Calculated properties

Q: What does LDA give for a sheet of InSe (+3% biaxial strain in its plane) (remark: doubtful)?
A: The hole effective mass (harmonic mean over directions) is 2.491 m_0.

Task: estimate the GGA-PBEsol result for HfWO5 (C2) (remark: doubtful).
Answer: hole effective mass (harmonic mean over directions) 3.093 m_0

Task: estimate the r²SCAN result for WMoO6 (P21) (+1.5% uniaxial strain along [100]) (remark: doubtful: the cells may differ in a second way, such as a distortion that only some of them made, so their differences needn't come from the stated change).
Answer: hole effective mass (harmonic mean over directions) 1.669 m_0 and strain energy 0.116 meV per atom

Task: estimate the GGA-PBEsol result for orthorhombic InAl2N3 (Cmc2_1) (+1.5% strain along [001], no Poisson relaxation) (remark: doubtful).
Answer: hole effective mass (harmonic mean over directions) 0.655 m_0